the reaction CH2OH* → CHOH* + H* on Si-terminated PtSi(011) (axes b < a < c) by optB88-vdW//rev-vdW-DF2 (remark: not checked against measurements) → ΔE_rxn (species adsorbed separately) 0.40 eV
otherwise H-covered 4H-SiC(000-1) with bilayer steps, reaction SiH2(g) → SiH2* (addition to dangling bonds; the Si atom bridges the two sites) at an atom of a step's edge and a top atom bonded to it (bare Si and bare C), 2.62 nm² cell by ωB97M-V//r2SCAN+rVV10 (remark: not checked against measurements; a structure isn't fully relaxed) → reaction energy from separated reactants to product -3.23 eV
amorphous MoO3 with 4.1 OH per nm² (a model of molybdenum's native oxide), reaction Mo(cht)(CO)3 → Mo(cht)(CO)2* + CO (Mo(cht)(CO)3 = tricarbonyl(cycloheptatriene)molybdenum), 1.46 nm² cell by rev-vdW-DF2//r2SCAN+rVV10 (remark: not checked against measurements; one patch of a glass that a learned potential made) → ΔE, separated reactants → separated products 0.17 eV
loss of one H atom from adsorbed CHCCHCHCCH to the Ru(10-11) surface, leaving CHCCHCHCC* and H* by RPBE//rev-vdW-DF2 (remark: not checked against measurements) → ΔE_rxn (species adsorbed separately) -0.26 eV